{"formula": "CrZrVO6", "sg": "P42nm", "xc": "r2SCAN+U", "total magnetic moment per atom [Bohr magnetons per atom]": 0.33}
{"formula": "intermetallic MnCo3Zn", "sg": "Cmcm", "xc": "DFT (r2SCAN)", "total magnetic moment per atom [Bohr magnetons per atom]": 1.61}
{"formula": "intermetallic MoFeRhPt", "sg": "I-4m2", "xc": "DFT (r2SCAN)", "total magnetic moment per atom [Bohr magnetons per atom]": 0.62}
{"formula": "CsAgFe2I8 (cesium silver iron iodide)", "sg": "P-3", "xc": "r2SCAN+U+rVV10", "total magnetic moment per atom [Bohr magnetons per atom]": 0.00}
{"formula": "RbBePuSe3 (rubidium beryllium plutonium selenide)", "sg": "P21/m", "xc": "r2SCAN+rVV10", "total magnetic moment per atom [Bohr magnetons per atom]": 0.83}
{"formula": "MgZrTi2N", "sg": "P4/mmm", "xc": "DFT (r2SCAN)", "total magnetic moment per atom [Bohr magnetons per atom]": 0.00}
{"formula": "intermetallic Zr3CoIn", "sg": "C2/m", "xc": "DFT (r2SCAN)", "total magnetic moment per atom [Bohr magnetons per atom]": 0.00}
{"formula": "Ti6CoAs2 (titanium cobalt arsenide)", "sg": "P-62m", "xc": "DFT (r2SCAN)", "total magnetic moment per atom [Bohr magnetons per atom]": 0.00}
{"formula": "intermetallic MnAuZn2", "sg": "I-4m2", "xc": "DFT (r2SCAN)", "total magnetic moment per atom [Bohr magnetons per atom]": 1.01}
{"formula": "intermetallic La3CoZn", "sg": "C2/m", "xc": "DFT (r2SCAN)", "total magnetic moment per atom [Bohr magnetons per atom]": 0.00}
{"formula": "Y7Co2S2 (yttrium cobalt sulfide)", "sg": "Imm2", "xc": "DFT (r2SCAN)", "total magnetic moment per atom [Bohr magnetons per atom]": 0.00}
{"formula": "ScZr2Ge2", "sg": "P4/mbm", "xc": "DFT (r2SCAN)", "total magnetic moment per atom [Bohr magnetons per atom]": 0.17}
{"formula": "PuAlSiH", "sg": "P-6m2", "xc": "DFT (r2SCAN)", "total magnetic moment per atom [Bohr magnetons per atom]": 0.00}
{"formula": "C12H6Br2Cu2FeN8", "sg": "C2/c", "xc": "r2SCAN+rVV10", "total magnetic moment per atom [Bohr magnetons per atom]": 0.00}
{"formula": "TiBrCl2", "sg": "Amm2", "xc": "r2SCAN+U+rVV10", "total magnetic moment per atom [Bohr magnetons per atom]": 0.00}
{"formula": "intermetallic U3Rh4Sn13", "sg": "Pm-3n", "xc": "DFT (r2SCAN)", "total magnetic moment per atom [Bohr magnetons per atom]": 0.00}